Calculated properties

Task: estimate the LAK with a full core hole on r2SCAN geometries result for the mean spectrum of 8 random O atoms in amorphous InGaZnO4 (defect-free, quenched sample 6, 1 eV broadening, energy scale calibrated to ZnO's measured peak) (remark: such values missed their lab check; a learned potential made the glass).
Answer: O K-edge XANES onset energy at σ = 0.25 Mb 532.11 eV, center of mass of the O K-edge XAS spectrum between 528 and 548 eV 538.54 eV and E_peak of the O K-edge absorption (single peak) 535.0 eV

Task: estimate the LAK with a full core hole on r2SCAN geometries result for an O atom (neighbours Ga at 1.89 Å (which has 4 O), In at 2.29 Å (5 O), In at 2.34 Å (5 O), In at 2.36 Å (6 O)) in amorphous In-Ga oxide (In:Ga = 3:1) (defect-free, quenched sample 2, 1 eV broadening, energy scale calibrated to ZnO's measured peak) (remark: such values missed their lab check; a learned potential made the glass).
Answer: O K-edge XANES onset energy at σ = 0.25 Mb 531.70 eV, center of mass of the O K-edge XAS spectrum between 528 and 548 eV 538.02 eV, photon energy of the 1st of 3 absorption maxima at the oxygen K edge 533.4 eV, O K-edge XAS peak position (peak 2 of 3) 537.4 eV and position of the 3rd of 3 oxygen K-edge X-ray absorption peaks 539.5 eV